{"compound": "InGa2Al3P6", "space_group": "P31m", "method": "GFN1-xTB (tight binding)", "bulk modulus B [GPa]": 71}
{"compound": "rhombohedral ordered In0.8Ga0.2As0.4Sb0.6", "space_group": "R3m", "method": "PET-OMat-S (machine-learned potential)", "bulk modulus B [GPa]": 41}
{"compound": "orthorhombic ordered In0.5Ga0.25Al0.25Sb0.75As0.25", "space_group": "Pmm2", "method": "PET-OMat-S (machine-learned potential)", "bulk modulus B [GPa]": 44}
{"compound": "orthorhombic V2NbTa2C5", "space_group": "Immm", "method": "PET-OMat-S (machine-learned potential)", "bulk modulus B [GPa]": 292}
{"compound": "monoclinic Sc2In3AlN6", "space_group": "C2/m", "method": "PET-OMAD-S (machine-learned potential)", "bulk modulus B [GPa]": 190}
{"compound": "trigonal ordered InSb0.5P0.5", "space_group": "P3m1", "method": "GGA-PBE", "bulk modulus B [GPa]": 45}
{"compound": "Ga3AlB2P6", "space_group": "Cm", "method": "r²SCAN", "bulk modulus B [GPa]": 105}
{"compound": "orthorhombic ordered Ta0.5Nb0.5As0.5P0.5", "space_group": "Imm2", "method": "SevenNet-0 (machine-learned potential)", "bulk modulus B [GPa]": 169}
{"compound": "monoclinic ordered Sn0.25Si0.25Ge0.5O2", "space_group": "C2", "method": "MACE-MPA-0 (machine-learned potential)", "bulk modulus B [GPa]": 16}
{"compound": "Al3InGa2P3As3", "space_group": "Cm", "method": "PET-MAD-S 1.6 (machine-learned potential)", "bulk modulus B [GPa]": 70}
{"compound": "rhombohedral ordered Na0.5Li0.5NbO3", "space_group": "R3", "method": "PBEsol+D3(BJ)-ATM", "bulk modulus B [GPa]": 91}
{"compound": "MgZnGe2O6", "space_group": "Cm", "method": "SevenNet-0 (machine-learned potential)", "bulk modulus B [GPa]": 104}